| compound | symmetry | case | functional | remark | result |
|---|---|---|---|---|---|
| B1 SrO | - | (110) biaxial strain, ε = +1% | TASK | - | hole effective mass (harmonic mean over directions) 1.023 mₑ |
| tetragonal CaTiO3 | P4/mbm, tetragonal | - | PBEsol | - | hole effective mass (harmonic mean over directions) 1.103 mₑ; 50th-percentile optical transition energy 5.532 eV |
| triclinic C8H9NOS | P-1, triclinic | P = 4.5 GPa | r2SCAN+D3(BJ) | - | hole effective mass (harmonic mean over directions) 1.810 mₑ |
| orthorhombic ordered ZnSe0.125Te0.875 | Pmm2, orthorhombic | - | vdW-DF | - | hole effective mass (harmonic mean over directions) 0.237 mₑ |
| trigonal RbIrS2 | P-3m1, trigonal | - | TM | - | hole effective mass (harmonic mean over directions) 0.958 mₑ |
| monoclinic C7H11NO4 | P2_1, monoclinic | P = 1 GPa | r2SCAN+D3(BJ) | - | hole effective mass (harmonic mean over directions) 3.195 mₑ |
| monoclinic ordered Sn1.5SiGe0.5N4 | Cm, monoclinic | P = 10 GPa | vdW-DF-cx | - | hole effective mass (harmonic mean over directions) 0.700 mₑ |
| trigonal ordered Mg0.25Cd0.75S0.25Te0.75 | P3m1, trigonal | - | r2SCAN | - | hole effective mass (harmonic mean over directions) 0.308 mₑ |
| ordered W0.5Mo0.5S1.5Se0.5 | - | freestanding sheet | optB86b-vdW | - | hole effective mass (harmonic mean over directions) 0.509 mₑ |
| orthorhombic ordered Mg0.25Zn0.75S0.5Se0.5 | Fmm2, orthorhombic | - | PBEsol | - | hole effective mass (harmonic mean over directions) 0.372 mₑ |
| rhombohedral B7As3Sb4 | R3, rhombohedral | (0001) biaxial strain, ε = -2.4% | mTASK | - | hole effective mass (harmonic mean over directions) 0.192 mₑ |
| trigonal ordered Ga0.875Al0.125Te0.375Se0.625 | P3m1, trigonal | - | r2SCAN | - | hole effective mass (harmonic mean over directions) 0.321 mₑ |
| monoclinic SrPb2SnTe3S | Pm, monoclinic | - | r2SCAN | - | hole effective mass (harmonic mean over directions) 0.152 mₑ |
| rhombohedral Ca3Bi2 | R-3c, rhombohedral | at the lattice parameters of Sr3Bi2 | PBEsol | - | hole effective mass (harmonic mean over directions) 0.180 mₑ |
| monoclinic BiS2 | C2/m, monoclinic | P = 1 GPa | PBEsol | - | hole effective mass (harmonic mean over directions) 0.300 mₑ |
| tetragonal ordered Cs0.5Na0.5ZnP | P4mm, tetragonal | - | mTASK | - | hole effective mass (harmonic mean over directions) 0.546 mₑ |
| tetragonal Lu2NbVO8 | I-4m2, tetragonal | - | AK13 | - | hole effective mass (harmonic mean over directions) 6.554 mₑ |
| trigonal Li3AcAs2 | P-3m1, trigonal | - | PBEsol | - | hole effective mass (harmonic mean over directions) 0.348 mₑ; Hill shear modulus 38.62 GPa; Hill Young's modulus E_H 92.58 GPa; C11 108.7 GPa; C12 18.05 GPa |
| orthorhombic Y2S3 | Fddd, orthorhombic | (001) biaxial strain, ε = -2% | r2SCAN | - | hole effective mass (harmonic mean over directions) 0.725 mₑ; strain energy per atom 7.303 meV atom⁻¹; average in-plane stress (σ_xx + σ_yy)/2 (tensile > 0) -2.241 GPa |
| monoclinic GaSbAl4N2P4 | Cm, monoclinic | - | PBEsol | - | hole effective mass (harmonic mean over directions) 0.735 mₑ; Hill shear modulus 42.54 GPa; Hill Young's modulus E_H 110.9 GPa; isotropic Poisson ratio (VRH) 0.303; v_L (polycrystal) 6.546 km s⁻¹ |
| trigonal ordered Mg0.375Zn0.625S0.75Se0.25 | P3m1, trigonal | at the lattice parameters of Cd3Zn5S6Se2 | PBEsol | - | hole effective mass (harmonic mean over directions) 0.439 mₑ |
| orthorhombic Sc3Ga2Al3P8 | Cmm2, orthorhombic | (001) biaxial strain, ε = -0.8% | PBEsol | doubtful | hole effective mass (harmonic mean over directions) 1.148 mₑ |
| monoclinic Ca4SbBr5 | C2/m, monoclinic | - | r2SCAN | - | hole effective mass (harmonic mean over directions) 0.578 mₑ |
| cubic RhBiSe | P2_13, cubic | P = 3 GPa | TASK | - | hole effective mass (harmonic mean over directions) 0.320 mₑ |
| tetragonal NaLaSi2O6 | P4/mmm, tetragonal | - | revTPSS | - | hole effective mass (harmonic mean over directions) 1.127 mₑ |
| monoclinic Ga2Ti2O7 | C2/m, monoclinic | - | mBJ | - | hole effective mass (harmonic mean over directions) 2.071 mₑ |
| Ga4CO4 | Cmc21 | on the lattice of Al4CO4 | LDA | doubtful | hole effective mass (harmonic mean over directions) 3.193 mₑ |
| triclinic C6H16B2Cl4N2 | P-1, triclinic | (001) biaxial strain, ε = +3% | rVV10 | doubtful | hole effective mass (harmonic mean over directions) 4.157 mₑ |
| Zn3AsCl3 | Pm | - | GAM | - | hole effective mass (harmonic mean over directions) 0.323 mₑ |
| orthorhombic Li8TiSnO8 | Amm2, orthorhombic | - | mBJ | doubtful | hole effective mass (harmonic mean over directions) 2.181 mₑ |
| orthorhombic GeSe | - | - | r2SCAN | - | hole effective mass (harmonic mean over directions) 1.156 mₑ |
| monoclinic Ba2Bi2O7 | C2/m, monoclinic | - | rMS-RPBEl | doubtful | hole effective mass (harmonic mean over directions) 2.487 mₑ |